Formula & Space group & Case & Method & Remark & Result \\
\hline
rhombohedral Pd$_{20}$Te$_7$ & R$\bar{3}$ & - & TM & doubtful: it includes the strain energy of another functional's geometry & E$_f$ -0.34 eV per atom \\
(100) tetragonal La$_5$NS$_4$ surface & I4/mmm & film thickness 8.1 Å & r²SCAN+SOC & doubtful: it includes the strain energy of another functional's geometry & γ$_{surf}$ 0.93 J m-2 \\
monoclinic HfSi$_2$ & C2/c & Nb-for-Si substitution (NbSi) (next to 4 Hf and 4 Si), 1 of 20 replaced & PBEsol & - & DOS within ~0.4 eV of E$_F$ 0.347 states/eV per atom \\
monoclinic Hg$_2$Mg$_3$STe$_2$Se$_2$ & Pm & - & HSE06 & doubtful: it includes the strain energy of another functional's geometry & mixing enthalpy with respect to R3m Hg$_2$Mg$_3$SSe$_4$ and R3m Hg$_2$Mg$_3$STe$_4$ 10.83 meV/atom \\
NaCd4As3 & R-3m & (11-20) surface, 11.1 Å film & PBEsol & - & DOS within ~0.2 eV of E$_F$ 0.092 states/eV per atom \\
trigonal Si$_5$C$_3$ & P3m1 & neutral Si antisite on the C site (SiC) (site 2 of 3), supercell of 32 atoms, under silicon-rich conditions & LDA & doubtful: it includes the strain energy of another functional's geometry & defect formation enthalpy ΔH$_f$ 1.73 eV \\
triclinic Sr$_3$Pt$_4$Ga$_7$ & P$\bar{1}$ & neutral Pt-site vacancy (VPt) (5-fold site), 28-atom supercell, referenced to the pure elements & MS1 & doubtful: it includes the strain energy of another functional's geometry & defect formation enthalpy ΔH$_f$ 2.21 eV \\
Sr$_2$ZnO$_2$I$_2$ & - & Cl-for-O substitution (ClO) in a sheet, 1 of 8 replaced & r²SCAN+D4 & doubtful & E$_{vac}$ − E$_F$ 3.02 eV \\
cubic Cs$_2$PtF$_6$ & Fm$\bar{3}$m & - & PBE0@PBE & - & calculated min. direct gap 5.678 eV \\
Ti$_3$RuZn$_2$ & - & film with its surfaces parallel to the (101) planes, approximately 9 Å thick, {310} in cubic notation & PBEsol & - & calculated band gap E$_g$ 0.00 eV \\
Pt$_2$S$_3$Se & - & Sb-for-S substitution (SbS) (site 3 of 3) in a sheet, 1 of 18 replaced & MS-PBEl & doubtful & E$_{vac}$ − E$_F$ 5.88 eV \\
(001) monoclinic Co$_5$Pd$_2$ surface & C2/m & film thickness 15.1 Å & r2SCAN & - & DOS within ~0.2 eV of E$_F$ 0.829 states/eV per atom; spin polarization ratio near the Fermi energy -68.38 %; highest spin magnetic moment among all atomic sites 2.111 μ_B \\
(100) orthorhombic CsRb$_4$I$_5$ surface & Immm & film thickness 7.8 Å & r2SCAN & - & E$_{vac}$ − E$_{VBM}$ 5.28 eV \\
orthorhombic Fe$_2$Co$_5$Ge & Pbam & Sb-for-Ge substitution (SbGe), 1 of 4 replaced & PBEsol & doubtful: it relaxed to a cell whose proportions differ from the given one's by over 8% & DOS within ~0.4 eV of E$_F$ 0.991 states/eV per atom; spin polarization ratio near the Fermi energy -15.48 %; total spin magnetic moment of the cell 43.1 μ_B; highest spin magnetic moment among all atomic sites 2.578 μ_B \\
tetragonal Sr$_2$ScO$_3$Cl & P4/nmm & - & PBEsol & - & volume 16.5 A^3/atom \\
(010) monoclinic Cu$_2$SiS$_3$ surface & - & film thickness 16.6 Å & HSE06 & doubtful: it includes the strain energy of another functional's geometry & γ$_{surf}$ 0.45 J m-2 \\